compound & case & functional & remark & result \\
\hline
BaTiO$_3$ (perovskite, 8 f.u. cell, 1 Mg in place of Ti, 2 La in place of Ba) & most stable arrangement identified, unstressed, Cm (No. 8), pseudo-cubic frame a ≤ b ≤ c, mechanically clamped monodomain at 0 K & r2SCAN+rVV10 with PBEsol's Born charges and ε∞ & this method missed its lab check; functionals disagree on whether it's polar; seems to include a switch that may be irreversible; the cell is polar, so this may be a frozen ferroelectric's response & permittivity between fields of ±1 MV/cm (along a) 183; polarization induced by 1 MV/cm (along a, in the stiffer sense) 10.44 μC/cm²; energy density stored at 1 MV/cm (along a, in the stiffer sense) 4.04 J/cm³; polarization induced by 1 MV/cm (along a, in the softer sense) 21.78 μC/cm²; energy density stored at 1 MV/cm (along a, in the softer sense) 4.17 J/cm³ \\
perovskite SrHfO$_3$ supercell of 8 formula units with 1 Hf replaced by In and 1 H added interstitially & lowest-energy config. found, stress = 0, SG P1, pseudocubic a ≤ b ≤ c, single domain, 0 K, const. strain & DFT (PBEsol) & not checked against measurements & permittivity between fields of ±1 MV/cm (along c) 31.9; polarization induced by 1 MV/cm (along c) 2.74 μC/cm²; energy density stored at 1 MV/cm (along c) 1.37 J/cm³ \\
16-formula-unit rock-salt MgO supercell with 1 Al_Mg and 1 Li_Mg & lowest-energy arrangement found, stress-free, space group I4/mmm, pseudocubic axes with a ≤ b ≤ c, single domain at 0 K, clamped strain & DFT (PBEsol) & not checked against measurements; r2SCAN+rVV10 misses the rise in permittivity seen in real (Be,Mg)O films & permittivity between fields of ±1 MV/cm (along b) 10.9; polarization induced by 1 MV/cm (along b) 0.88 μC/cm²; energy density stored at 1 MV/cm (along b) 0.44 J/cm³ \\
perovskite-type BaZrO$_3$ with 2 Y on the Zr sublattice and 1 vacancy on the O sublattice per 8 formula units & lowest-energy configuration found, zero stress, Pmm2, pseudocubic axes a ≤ b ≤ c, single domain at 0 K, clamped strain & r2SCAN+rVV10 with PBEsol's Born charges and ε∞ & not checked against measurements; the cell is polar, so this may be a frozen ferroelectric's response & permittivity between fields of ±1 MV/cm (along a) 44.0; polarization induced by 1 MV/cm (along a) 3.80 μC/cm²; energy density stored at 1 MV/cm (along a) 1.90 J/cm³ \\
16-formula-unit rock-salt MgO supercell with 4 Sc_Mg and 2 V_Mg & lowest-energy arrangement found, stress-free, space group C2/m, pseudocubic axes with a ≤ b ≤ c, single domain at 0 K, clamped strain & r2SCAN+rVV10 with PBEsol's Born charges and ε∞ & not checked against measurements; r2SCAN+rVV10 misses the rise in permittivity seen in real (Be,Mg)O films & permittivity between fields of ±1 MV/cm (along b) 13.0; polarization induced by 1 MV/cm (along b) 1.06 μC/cm²; energy density stored at 1 MV/cm (along b) 0.53 J/cm³ \\
rock-salt CaO with 1 Mg for Ca in 16 formula units & stress-free, space group Im-3m, pseudocubic axes a ≤ b ≤ c, single domain at 0 K and fixed strain & DFT (PBEsol) & not checked against measurements & permittivity between fields of ±1 MV/cm (along c) 17.4; polarization induced by 1 MV/cm (along c) 1.45 μC/cm²; energy density stored at 1 MV/cm (along c) 0.72 J/cm³ \\
rutile-structured TiO$_2$ with Ti-site co-substitution of 1 In and 1 Sb per 16-f.u. supercell & stress-free monoclinic cell (Cm), most stable ordering examined, axes of the rutile prototype with a ≤ b, constant-strain values for one domain at 0 K & DFT (PBEsol) & the same calculation in r2SCAN+rVV10 missed its lab check; the rutile cell can't hold a distortion that may lower it; functionals disagree on whether it's polar; seems to include a switch that may be irreversible; the cell is polar, so this may be a frozen ferroelectric's response; undoped rutile TiO2 comes out much too soft & permittivity between fields of ±1 MV/cm (along b) 267; polarization induced by 1 MV/cm (along b, in the stiffer sense) 17.38 μC/cm²; energy density stored at 1 MV/cm (along b, in the stiffer sense) 4.61 J/cm³; polarization induced by 1 MV/cm (along b, in the softer sense) 29.72 μC/cm²; energy density stored at 1 MV/cm (along b, in the softer sense) 4.62 J/cm³ \\
Ruddlesden-Popper Sr$_4$Ti$_3$O$_{10}$ with 2 Ti replaced by Zr per 2 formula units & lowest-energy ordering found, zero-stress cell, space group P21/c, in-plane axes of the ideal RP cell labeled a ≤ b, single domain at 0 K under fixed strain & DFT-LDA & the same calculation in r2SCAN+rVV10 missed its lab check; the Ruddlesden-Popper cell can't hold tilts that may lower it & permittivity between fields of ±1 MV/cm (along b) 132; polarization induced by 1 MV/cm (along b) 11.63 μC/cm²; energy density stored at 1 MV/cm (along b) 5.05 J/cm³ \\
perovskite LaAlO3 & stress-free, space group Imma, pseudocubic axes a ≤ b ≤ c, single domain at 0 K and fixed strain & DFT (PBEsol) & not checked against measurements & permittivity between fields of ±1 MV/cm (along c) 27.0; polarization induced by 1 MV/cm (along c) 2.31 μC/cm²; energy density stored at 1 MV/cm (along c) 1.15 J/cm³ \\
Ruddlesden-Popper Sr$_5$Ti$_4$O$_{13}$ with 1 Sr replaced by Ca per 2 formula units & stress-free, space group P1, the ideal Ruddlesden-Popper cell's axes a ≤ b, single domain at 0 K and fixed strain & r2SCAN+rVV10 with PBEsol's Born charges and ε∞ & this method missed its lab check; the cell is polar, so this may be a frozen ferroelectric's response & permittivity between fields of ±1 MV/cm (along a) 163; polarization induced by 1 MV/cm (along a, in the stiffer sense) 14.22 μC/cm²; energy density stored at 1 MV/cm (along a, in the stiffer sense) 5.23 J/cm³; polarization induced by 1 MV/cm (along a, in the softer sense) 14.48 μC/cm²; energy density stored at 1 MV/cm (along a, in the softer sense) 5.33 J/cm³ \\
(Sc, Nb) co-doped BaTiO$_3$ perovskite (1 Sc and 1 Nb on Ti sites per 8 f.u.) & most stable arrangement identified, unstressed, Cm (No. 8), pseudo-cubic frame a ≤ b ≤ c, mechanically clamped monodomain at 0 K & DFT-LDA & the same calculation in r2SCAN+rVV10 missed its lab check; seems to include a switch that may be irreversible; the cell is polar, so this may be a frozen ferroelectric's response & permittivity between fields of ±1 MV/cm (along b) 189; polarization induced by 1 MV/cm (along b, in the stiffer sense) 6.20 μC/cm²; energy density stored at 1 MV/cm (along b, in the stiffer sense) 2.83 J/cm³; polarization induced by 1 MV/cm (along b, in the softer sense) 27.14 μC/cm²; energy density stored at 1 MV/cm (along b, in the softer sense) 2.97 J/cm³ \\
rock-salt MgO:Sc with 2 Sc_Mg and 1 Mg vacancy in 16 formula units & lowest arrangement found, stress-free, space group Fmm2, pseudocubic axes a ≤ b ≤ c, single domain at 0 K and fixed strain & r2SCAN+rVV10 with PBEsol's Born charges and ε∞ & not checked against measurements; r2SCAN+rVV10 misses the rise in permittivity seen in real (Be,Mg)O films & permittivity between fields of ±1 MV/cm (along c) 11.7; polarization induced by 1 MV/cm (along c) 0.95 μC/cm²; energy density stored at 1 MV/cm (along c) 0.47 J/cm³ \\
(Bi, Na) co-doped BaTiO$_3$ perovskite (1 Bi and 1 Na on Ba sites per 8 f.u.) & lowest-energy arrangement found, stress-free, space group P4mm, pseudocubic axes with a ≤ b ≤ c, single domain at 0 K, clamped strain & DFT-LDA & the same calculation in r2SCAN+rVV10 missed its lab check; functionals give different space groups; the cell is polar, so this may be a frozen ferroelectric's response & permittivity between fields of ±1 MV/cm (along b) 149; polarization induced by 1 MV/cm (along b) 13.13 μC/cm²; energy density stored at 1 MV/cm (along b) 4.82 J/cm³ \\
anatase TiO2 with 2 In for Ti and 1 Mo for Ti in 16 formula units & lowest arrangement found, stress-free, space group P-4m2, the ideal anatase cell's axes a ≤ b, single domain at 0 K and fixed strain & DFT-LDA & the same calculation in r2SCAN+rVV10 missed its lab check; functionals disagree on whether it's polar & permittivity between fields of ±1 MV/cm (along b) 67.9; polarization induced by 1 MV/cm (along b) 5.93 μC/cm²; energy density stored at 1 MV/cm (along b) 2.36 J/cm³ \\
perovskite CaTiO$_3$ supercell of 8 formula units with 1 Ti replaced by Sc and 1 H added interstitially & lowest-energy config. found, stress = 0, SG P1, pseudocubic a ≤ b ≤ c, single domain, 0 K, const. strain & DFT-LDA & the same calculation in r2SCAN+rVV10 missed its lab check; the cell is polar, so this may be a frozen ferroelectric's response; r2SCAN+rVV10 overestimates undoped CaTiO3's permittivity & permittivity between fields of ±1 MV/cm (along b) 85.4; polarization induced by 1 MV/cm (along b) 7.47 μC/cm²; energy density stored at 1 MV/cm (along b) 3.39 J/cm³ \\
(Mg, W) co-doped BaZrO$_3$ perovskite (1 Mg and 1 W on Zr sites per 8 f.u.) & lowest-energy arrangement found, stress-free, space group C2/m, pseudocubic axes with a ≤ b ≤ c, single domain at 0 K, clamped strain & DFT-LDA & not checked against measurements & permittivity between fields of ±1 MV/cm (along b) 68.5; polarization induced by 1 MV/cm (along b) 5.98 μC/cm²; energy density stored at 1 MV/cm (along b) 2.91 J/cm³ \\
RP-phase Sr$_4$Ti$_3$O$_{10}$ co-doped with 1 K at the Sr site and 1 Ta at the Ti site per 2 f.u. & minimum-energy arrangement found, unstressed, SG C2, Ruddlesden-Popper parent axes a ≤ b, single domain, T = 0 K, fixed strain & DFT-LDA & the same calculation in r2SCAN+rVV10 missed its lab check & permittivity between fields of ±1 MV/cm (along b) 86.2; polarization induced by 1 MV/cm (along b) 7.54 μC/cm²; energy density stored at 1 MV/cm (along b) 3.61 J/cm³ \\
RP-phase Sr$_4$Ti$_3$O$_{10}$ co-doped with 2 K at the Sr site and 2 Ta at the Ti site per 2 f.u. & minimum-energy arrangement found, unstressed, SG C2, Ruddlesden-Popper parent axes a ≤ b, single domain, T = 0 K, fixed strain & r2SCAN+rVV10 with PBEsol's Born charges and ε∞ & this method missed its lab check; the Ruddlesden-Popper cell can't hold tilts that may lower it; the cell is polar, so this may be a frozen ferroelectric's response & permittivity between fields of ±1 MV/cm (along a) 93.9; polarization induced by 1 MV/cm (along a) 8.23 μC/cm²; energy density stored at 1 MV/cm (along a) 3.75 J/cm³ \\
periodic (111) heterostructure of alternating BaTiO$_3$ and BaZrO$_3$ perovskite layers & stress-free R$\bar{3}$m phase, 2/2 cation-plane repeat, pseudocubic a ≤ b ≤ c, monodomain, clamped (constant strain) at 0 K & DFT-LDA & the same calculation in r2SCAN+rVV10 missed its lab check; functionals disagree on whether it's polar & permittivity between fields of ±1 MV/cm (normal to the layers) 114; polarization induced by 1 MV/cm (normal to the layers) 10.00 μC/cm²; energy density stored at 1 MV/cm (normal to the layers) 4.71 J/cm³ \\
Ruddlesden-Popper Sr$_5$Ti$_4$O$_{13}$ with 2 Ti replaced by Sn per 2 formula units & lowest arrangement found, stress-free, space group Cc, the ideal Ruddlesden-Popper cell's axes a ≤ b, single domain at 0 K and fixed strain & DFT-LDA & the same calculation in r2SCAN+rVV10 missed its lab check; functionals disagree on whether it's polar; the cell is polar, so this may be a frozen ferroelectric's response & permittivity between fields of ±1 MV/cm (along b) 117; polarization induced by 1 MV/cm (along b, in the stiffer sense) 8.73 μC/cm²; energy density stored at 1 MV/cm (along b, in the stiffer sense) 3.88 J/cm³; polarization induced by 1 MV/cm (along b, in the softer sense) 11.84 μC/cm²; energy density stored at 1 MV/cm (along b, in the softer sense) 4.86 J/cm³ \\
rutile TiO2 with 2 Ga for Ti and 1 W for Ti in 16 formula units & lowest arrangement found, stress-free, space group Fmm2, the ideal rutile cell's axes a ≤ b, single domain at 0 K and fixed strain & DFT (PBEsol) & the same calculation in r2SCAN+rVV10 missed its lab check; the cell is polar, so this may be a frozen ferroelectric's response; undoped rutile TiO2 comes out much too soft & permittivity between fields of ±1 MV/cm (along b) 201; polarization induced by 1 MV/cm (along b) 17.70 μC/cm²; energy density stored at 1 MV/cm (along b) 6.29 J/cm³ \\
rutile TiO$_2$ with 1 Ti replaced by In and 1 interstitial lithium in a supercell of 16 formula units & lowest in energy of the configurations sampled, zero-stress P1 structure, undistorted rutile axes a ≤ b, monodomain at 0 K with strain held fixed & DFT (PBEsol) & the same calculation in r2SCAN+rVV10 missed its lab check; the rutile cell can't hold a distortion that may lower it; undoped rutile TiO2 comes out much too soft & permittivity between fields of ±1 MV/cm (along c) 211; polarization induced by 1 MV/cm (along c, in the stiffer sense) 16.55 μC/cm²; energy density stored at 1 MV/cm (along c, in the stiffer sense) 7.89 J/cm³; polarization induced by 1 MV/cm (along c, in the softer sense) 20.60 μC/cm²; energy density stored at 1 MV/cm (along c, in the softer sense) 10.52 J/cm³ \\